DFT results

Ca₆FIn₂N (Fm3̄m) / DFT (r2SCAN) / interband ε2 (3 eV) 13 / interband ε2 (5 eV) 5.3
AgGaSr (P6₃/mmc) / DFT (r2SCAN) / interband ε2 (3 eV) 3.1 / interband ε2 (5 eV) 4.4
GeTi₃ (Pm3̄m) / DFT (r2SCAN) / interband ε2 (3 eV) 12 / interband ε2 (5 eV) 14
Ca₂O₇Rh₂ (Fd3̄m) / DFT (r2SCAN) / interband ε2 (3 eV) 5.5 / interband ε2 (5 eV) 4.4
Ca₂GeNi₄Si (P3̄m1) / DFT (r2SCAN) / interband ε2 (3 eV) 6.7 / interband ε2 (5 eV) 4.9
FeMn (Imma) / DFT (r2SCAN) / interband ε2 (0.5 eV) 56 / interband ε2 (0.75 eV) 35 / interband ε2 (1 eV) 27 / interband ε2 (1.25 eV) 29 / interband ε2 (1.5 eV) 34 / interband ε2 (2 eV) 23
BaGa₂Rh₂ (I4/mmm) / DFT (r2SCAN) / interband ε2 (3 eV) 8.6 / interband ε2 (5 eV) 5.2
Ni₂RhTe₆ (P3̄1m) / r2SCAN+rVV10 / interband ε2 (3 eV) 9.2 / interband ε2 (5 eV) 5.3
ScAu4Si2 (Cmmm) / DFT (r2SCAN) / interband ε2 (0.5 eV) 63 / interband ε2 (0.75 eV) 46 / interband ε2 (1 eV) 31 / interband ε2 (1.25 eV) 22 / interband ε2 (1.5 eV) 19 / interband ε2 (2 eV) 17
SrPdAgGe2 (I-4m2) / DFT (r2SCAN) / interband ε2 (3 eV) 11 / interband ε2 (5 eV) 6.1
ZrZnSi (P-6m2) / DFT (r2SCAN) / interband ε2 (0.5 eV) 63 / interband ε2 (0.75 eV) 42 / interband ε2 (1 eV) 31 / interband ε2 (1.25 eV) 26 / interband ε2 (1.5 eV) 23 / interband ε2 (2 eV) 20
As₇Mn₆Ni₁₆ (Fm3̄m) / DFT (r2SCAN) / interband ε2 (3 eV) 13 / interband ε2 (5 eV) 6.2
CMn₂PSc (Cmcm) / DFT (r2SCAN) / interband ε2 (0.5 eV) 50 / interband ε2 (0.75 eV) 49 / interband ε2 (1 eV) 37 / interband ε2 (1.25 eV) 24 / interband ε2 (1.5 eV) 28 / interband ε2 (2 eV) 21
Ga₆Pt₈Rh (R3̄) / DFT (r2SCAN) / interband ε2 (0.5 eV) 60 / interband ε2 (0.75 eV) 42 / interband ε2 (1 eV) 27 / interband ε2 (1.25 eV) 24 / interband ε2 (1.5 eV) 24 / interband ε2 (2 eV) 18
CuNi₄Si (C2/m) / DFT (r2SCAN) / interband ε2 (3 eV) 10 / interband ε2 (5 eV) 5.8
AgSbTe (C2/m) / r2SCAN+rVV10 / interband ε2 (0.5 eV) 62 / interband ε2 (0.75 eV) 39 / interband ε2 (1 eV) 37 / interband ε2 (1.25 eV) 29 / interband ε2 (1.5 eV) 26 / interband ε2 (2 eV) 28
Au₄NbTi (P4/mmm) / DFT (r2SCAN) / interband ε2 (0.5 eV) 62 / interband ε2 (0.75 eV) 42 / interband ε2 (1 eV) 25 / interband ε2 (1.25 eV) 20 / interband ε2 (1.5 eV) 15 / interband ε2 (2 eV) 13
Hf₂NZr (Pnna) / DFT (r2SCAN) / interband ε2 (0.5 eV) 54 / interband ε2 (0.75 eV) 43 / interband ε2 (1 eV) 34 / interband ε2 (1.25 eV) 24 / interband ε2 (1.5 eV) 21 / interband ε2 (2 eV) 18
ScPtBi (F-43m) / DFT (r2SCAN) / interband ε2 (3 eV) 17 / interband ε2 (5 eV) 12
AuIn₄Na₂Pd (Amm2) / DFT (r2SCAN) / interband ε2 (3 eV) 8.9 / interband ε2 (5 eV) 3.4
CuMgSr (C2/m) / DFT (r2SCAN) / interband ε2 (0.5 eV) 84 / interband ε2 (0.75 eV) 50 / interband ε2 (1 eV) 27 / interband ε2 (1.25 eV) 18 / interband ε2 (1.5 eV) 12 / interband ε2 (2 eV) 8.4
La₅RhS₄ (I4/mmm) / r2SCAN+rVV10 / interband ε2 (0.5 eV) 54 / interband ε2 (0.75 eV) 27 / interband ε2 (1 eV) 16 / interband ε2 (1.25 eV) 13 / interband ε2 (1.5 eV) 7.5 / interband ε2 (2 eV) 3.7
Rb2Cu2ScS4 (C2/m) / DFT (r2SCAN) / interband ε2 (0.5 eV) 9.1 / interband ε2 (0.75 eV) 5.9 / interband ε2 (1 eV) 1.0 / interband ε2 (1.25 eV) 0.65 / interband ε2 (1.5 eV) 0.21 / interband ε2 (2 eV) 1.5
AgC₂GaV₄ (P6̄m2) / DFT (r2SCAN) / interband ε2 (0.5 eV) 58 / interband ε2 (0.75 eV) 47 / interband ε2 (1 eV) 39 / interband ε2 (1.25 eV) 35 / interband ε2 (1.5 eV) 25 / interband ε2 (2 eV) 22